crystal	space group	functional	calculated gap of one spin [eV]
monoclinic FePS	P2/m, no. 10	HSE06 hybrid DFT	0.94